With r2SCAN+rVV10, we obtain for a parallel bilayer of H-MoTe2 in AbA AbA stacking (under a normal load of 1 GPa, stacking sequence read from the bottom, uppercase = anion) (remark: not checked against measurements) a stacking energy (enthalpy) relative to AbA BcB of 128.69 meV per unit cell and a vertical separation between the closest atomic planes of neighboring layers of 4.077 angstrom.